Simulation summary

- NbRh in Pmma, orthorhombic: HSE12s+SOC calculated band gap Eg 0.00 eV [measured: band gap 0 eV (B19, a metal, no gap)]
- TiIrCoSi in F-43m, Mg substituting for Ti, 25% Mg: vdW-DF2 (remark: not the ground state) total magnetization of the cell 6 μ_B, largest atomic spin magnetic moment 1.227 μ_B
- ordered Hf₀.₅Ti₁.₅Pd in P4mm, tetragonal: TM (remark: doubtful: it includes the strain energy of another functional's geometry) E_form -0.43 eV/atom
- InGa3Al2P6 in C222, Pb substituting for Al, 1 in 4: r2SCAN unit cell dimension a 5.625 Å, unit-cell edge length b 16.74 Å, c-axis lattice parameter 5.594 Å, average distance from the dopant site to its 4 nearest neighbors 2.673 Å, volume change per atom 3.531 %
- ordered Mg₀.₅Hg₀.₅Te in Pmn2₁, orthorhombic, Cd(Hg), 1 in 8: PET-OMat-S (machine-learned potential) substitution energy -0.63 eV
- Ba2CN2I2 in C2/m, (010) surface, 11.9 Å film: PET-OMAD-S (machine-learned potential) surface energy 0.25 J/m^2
- Mo₄CdGeC₂ in Amm2, orthorhombic: r2SCAN+rVV10 calculated band gap Eg 0.00 eV
- TiV₂Ir in P4₂/mmc, tetragonal, neutral vanadium-on-iridium antisite, 32-atom cell: r2SCAN density of electronic states g(E) within roughly 0.4 eV on either side of the Fermi level 0.855 states/eV per atom
- MgMn₂Cl₆ in C2/m, monoclinic, isolated sheet, 1 layer: LDA (remark: not the ground state) ionization potential (IP) 6.70 eV
- Mg₄La₄Zn₃CdIn₄ in P4̄3m, cubic: r2SCAN V/N 24.9 Å^3/atom
- Pb3Sn2SSe4 in I4/mmm, neutral Se-on-Pb antisite (next to 6 Se), 30-atom cell, from the pure elements: r2SCAN energy of formation 2.42 eV
- ordered Mg₀.₁₂₅Zn₀.₈₇₅O in I4̄m2, tetragonal: PBEsol reflectivity at 589 nm 14.46 %, RI at 589 nm 2.136, optical extinction coefficient at a wavelength of 589 nm 0.391, RI at 193 nm 2.034, optical extinction coefficient at a wavelength of 193 nm 0.582